First-principles data

[GW (G0W0 from PBE)] HfZrO4 (space group P-4m2): calculated energy band gap = 5.83 eV